First-principles data

- InGaZnO4 (amorphous, quench rate = 270 K/ps), In atom (neighbours O at 2.02, 2.09, 2.13, 2.24, 2.30 and 2.46 Å; nearest metal Ga at 2.98 Å; 3.12 Å from the defect) at interstitial H (charge 0; as H on metal; nearest metals Zn at 1.8 Å, Ga at 2.0 Å, Zn at 2.7 Å, In at 3.1 Å and Ga at 3.1 Å): r2SCAN meta-GGA (remark: a learned potential made the glass; the structure isn't a minimum in HSE06; this method's Ga and In couplings were 30 to 70% too small in two measured radicals; the isotropic part lacks core polarization; this form is never the stable one in HSE06) A_iso(¹¹⁵In) -29.2 MHz, ¹¹⁵In HFCC (smallest-magnitude principal component) -28.6 MHz, ¹¹⁵In hyperfine interaction along the principal axis of second-strongest coupling -28.9 MHz, strongest principal hyperfine coupling to the indium-115 nucleus -30.1 MHz
- the aqueous cleavage of the Si-C bond of Si(OH)F2-CH3 (a cluster model of a low-k organosilicate) by HF, 3 further explicit waters, etchant at 1 mol/L, associative path: ωB97M-V/SMD//B3LYP-D4 (remark: this method missed its lab check) in vacuo electronic energy contribution to the free energy of activation at 25 °C 138.9 kJ/mol, implicit solvation term in ΔG‡ (25 °C) -45.1 kJ/mol, vibrational zero-point term in the activation Gibbs energy at T = 25 °C 2.1 kJ/mol, thermal enthalpy correction to ΔG‡ (excluding ZPE) at 25 °C -1.0 kJ/mol, entropic component of the activation free energy (−TΔS, 25 °C) 52.2 kJ/mol